NaCrTe2 (Fd-3m) was studied in r2SCAN+rVV10, where its ΔEf equals -0.72 eV/atom.

TaFe3 (P4/mmm) was studied in DFT (r2SCAN), where its ΔEf equals 0.00 eV/atom.

LiSc2VN4 (P-1) (no spin) was studied in DFT (r2SCAN), where its ΔEf equals -1.54 eV/atom.

K2PdH4 (I4/mmm) was studied in DFT (r2SCAN), where its ΔEf equals -0.36 eV/atom.

TiMoPt2 (Cmcm) was studied in DFT (r2SCAN), where its ΔEf equals -0.70 eV/atom.

Li3B4O6N (R3) was studied in DFT (r2SCAN), where its ΔEf equals -2.25 eV/atom.

Within r2SCAN0, beryllium fluoride (BeF2) (Ia-3d) is found to have a ΔEf of -3.60 eV/atom. When BeF2 (quartz type, P3121) is measured, the formation enthalpy is -3.5474 eV/atom (298 K).

Within DFT (r2SCAN), Zn2AuInO4 (R3m) is found to have a ΔEf of -1.40 eV/atom.